| Formula | Symmetry | System | Functional | Result | experiment |
|---|---|---|---|---|---|
| monoclinic NaOH | P2₁/m, no. 11 | +1.5% uniaxial strain along [010] | PBEsol | cell length a 3.403 Å; cell parameter along the b axis 3.430 Å; cell length c 5.669 Å; theoretical density 2.095 g/cm^3; nearest-neighbor distance averaged over all atoms 1.426 Å; shortest Na–neighbor distance in the first coordination shell 2.309 Å | unstrained NaOH (Cmcm): density 2.03 g/cm³ |
| Li2Fe2PAs | P4mm | +3% biaxial strain in the (110) plane | MACE-MPA-0 (machine-learned potential) | average volume per atom 15 Å3/atom | - |
| AlBP₂ | P4̄m2, no. 115 | - | HSE06 | theoretical smallest valence-to-conduction band gap at the same k-point 1.451 eV | - |
| HfWMo₂N₄ | C2/m, no. 12 | +2% biaxial strain in the (001) plane | r2SCAN | average volume per atom 11 Å3/atom | - |